Simulation summary

Compound; Space group; Case; Theory; Result
Mg4SSe2Te; #121; -; PET-OMat-S (machine-learned potential); "elastic constant C44 21.37 GPa; Poisson's ratio (Hill average) 0.351; longitudinal speed of sound in a polycrystal 4.590 km/s; transverse speed of sound in a polycrystal 2.200 km/s; elastic Debye temperature 243.7 K"
LaFe2Zn2C; P4/mmm; on the lattice of LaRu2Zn2C; hybrid DFT (HSE06); "elastic constant C44 63.81 GPa; largest spin moment on one atom 2.979 μB"
AgAlCd2Se4; #121; -; PET-MAD-S 1.6+D3(BJ) (machine-learned potential); "elastic constant C44 22.75 GPa; Poisson's ratio (Hill average) 0.365; longitudinal speed of sound in a polycrystal 3.752 km/s; transverse speed of sound in a polycrystal 1.731 km/s; elastic Debye temperature 195.6 K"
Pt2B; P63/mmc; -; MACE-MPA-0 (machine-learned potential); "elastic constant C44 21.70 GPa; Poisson's ratio (Hill average) 0.451"